Computed values

reaction Mo(PhEt)2* → Mo(PhEt)* + PhEt* on Mo(110) precovered with 0.6 PhEt per nm², 1.75 nm² cell, PhEt: ethylbenzene / r2SCAN+rVV10//rev-vdW-DF2 (remark: the same calculation in rev-vdW-DF2 missed its lab check on clean surfaces' barriers; the path may rise further; any barrier to entering the layer is left out; only an estimate, as no saddle converged) / transition-state energy referenced to the vapor-phase reactant: -1.42 eV